Calculated properties

r2SCAN+D4 run on WMo2Se4S2 (space group No. 156) finished: volume per atom = 19.9 Å^3/atom